1. amorphous indium gallium zinc oxide with an atomic ratio of In:Ga:Zn = 2:1:1, metal with a share of the trapped electrons at an O vacancy holding one H (charge -1; with two electrons trapped on metals): HSE06 on r2SCAN geometries (remark: such values missed their lab check; a learned potential made the glass; most sites may ionize in a larger cell; some sites aren't minima in HSE06; some sites include a lasting rearrangement of the glass; most sites are probably less stable than at charge +1) size of the quadrupole coupling C_Q of ⁷¹Ga (highest of 21 sites where that is Ga) 40.1 MHz, scatter (1σ) of the size of the quadrupole coupling C_Q of ⁷¹Ga (over 21 sites where that is Ga) 6.6 MHz, size of the quadrupole coupling C_Q of ⁷¹Ga (mean over the 16 sites where it's bonded to 3 O) 22.0 MHz, size of the quadrupole coupling C_Q of ⁷¹Ga (mean over the 3 sites where it's bonded to 4 O) 18.4 MHz
2. H₂* → 2 H* on CO-precovered Ir(111) (7.8 CO/nm²), supercell area of 1.03 nm²: r2SCAN+rVV10//rev-vdW-DF2 (remark: the same calculation in rev-vdW-DF2 missed its lab check on clean surfaces' barriers; DFT didn't follow the whole path; the clean surface's value is doubtful) energy of the transition state less that on the clean surface, both relative to the gas 0.08 eV
3. Ge on Hf's site near the interface of amorphous HfO2 on amorphous SiO2, 0.1 Å into the amorphous HfO2 from interface 2, at a site bonded to 7 O: HSE06 (remark: one site in one model; a metastable level; the glass itself may hold the carrier; not converged with the cell's size; this method missed its lab check) transition level above valence band of amorphous HfO2 (+1/0) 0.02 eV, transition level below conduction band of amorphous HfO2 (+1/0) 5.54 eV, transition level above valence band of amorphous SiO2 (+1/0) 0.48 eV, transition level below conduction band of amorphous SiO2 (+1/0) 6.99 eV
4. GeO2 on Ge(001), O atom (bonded to 2 Ge at 1.73 to 1.75 Å with an angle of 129°; 2.7 Å from the defect's centre; 4.0 Å into the amorphous GeO2 from the interface) at an O vacancy (charge 0; 1.5 Å into the amorphous GeO2 from the interface) in a stack: PBEsol ΔSCF on HSE06 geometries (remark: atoms' shifts narrowly missed their lab check; one small model of the interface) core-level O 1s binding-energy shift (relative to the same atom without the defect) -0.49 eV, initial-state part of the O 1s shift (relative to the same atom without the defect) -0.19 eV, final-state (screening) part of the O 1s shift (relative to the same atom without the defect) -0.30 eV
5. gaseous Ho2C30H54O12 in the saturated vapor over solid Ho(O2CtBu)3, chain structure, space group P63/m, an ordered model of a disordered crystal: PBE0-D4//rev-vdW-DF2 (remark: the same calculation in rev-vdW-DF2 missed its lab check on differences between like compounds; melting and decomposition are ignored; this method overstates metal-organics' vapor pressures, on average over tenfold; the volume may be wrong, to judge by measurements; a very soft mode may overstate the entropy and pressure) mole fraction (at the temperature where the vapor pressure is 1 Torr) 0.081
6. Ti (No. 194), freestanding nanowire (growth direction [10-10], diameter 1.02 nm), 24 atoms per unit cell: r2SCAN share of the bulk's bonds lost in the ideal cut (bonds of up to 3.45 Å) 27 %, share of undercoordinated atoms in the ideal cut 75 %
7. Cl occupying the oxygen site in amorphous 5:1:6 In-Ga-Zn oxide, where the host O had one 1.82 Å bond to Ga and two bonds to In of 2.13 and 2.19 Å: HSE06 (relaxed in HSE06) (remark: a learned potential made the glass; not checked against measurements; one site in one model; the ion has left its site, so it's more like an interstitial near a neutral vacancy; includes a lasting rearrangement of the glass) transition level below conduction band (+1/-1) -1.17 eV
8. gas-phase reaction of Mo(CH₂CHCHCH₂)₂ with H₂ giving the oxidative-addition product MoH₂(CH₂CHCHCH₂)₂: collision theory for hard spheres 5 Å across (remark: not checked against measurements; no saddle was found, and the real rate may be far lower; needs a change of spin, so may be far slower; another path, which needs no crossing of spins, may set the rate; may be far slower at low pressure) log10 of an upper bound on the rate constant in cm³ molecule⁻¹ s⁻¹ (100 °C, singlet path, high-pressure limit) -8.8, log10 of an upper bound on the rate constant in cm³ molecule⁻¹ s⁻¹ (200 °C, singlet path, high-pressure limit) -8.8, log10 of an upper bound on the rate constant in cm³ molecule⁻¹ s⁻¹ (300 °C, singlet path, high-pressure limit) -8.7, log10 of an upper bound on the rate constant in cm³ molecule⁻¹ s⁻¹ (400 °C, singlet path, high-pressure limit) -8.7
9. baddeleyite-type HfO₂, Sn_Hf–N_O center, net charge +2, oxygen site of coordination number 3, defect symmetry C1: RPBE at r2SCAN's lattice bond length N-O (at the defect) 1.408 Å
10. amorphous LaAlO3, reaction Al-O + CH3OH → Al-OCH3 + H-O of one molecule with one Al-O bond, at one 1.72 Å bond picked for a low transition state, with the attacked Al bonded to 4 O, and the leaving O to 1 Al and 2 La at angles of 103° and 143° to the bond, before the molecule comes: r2SCAN+rVV10 (remark: a learned potential made the glass) Bader charge of the attacked Al 2.46 e, Bader charge of the leaving O -1.48 e
11. wurtzite zinc oxide (P6₃mc), Zn-site Tc, charge +1, spin 2, about Cs symmetry, nucleus: O with 3 Zn at 2.02 to 2.04 Å and 1 Tc at 2.05 Å, 2.05 Å from the atom with the most spin: DD-PBE0 on HSE06 geometries isotropic ¹⁷O hyperfine coupling a -0.52 MHz, axial ¹⁷O hyperfine coupling b (A∥ = a + 2b) 2.15 MHz, quadrupole coupling eQVzz/h of ¹⁷O -1.38 MHz, net spin on the atom (in its Voronoi cell) 0.102 electrons
12. 4H-SiC, Oᵢ–Sc_Si center, 4H polytype, charge -3, on the Si site with 4 C at 1.88 to 1.89 Å, atom: Sc with 1 O at 1.98 Å and 4 C at 2.15 to 2.23 Å, part of the defect: PBEsol ΔSCF on r2SCAN geometries (remark: such values missed their lab check, which had only other elements) core-level Sc 2p binding-energy shift (relative to Sc on Si's site at charge -1) -0.87 eV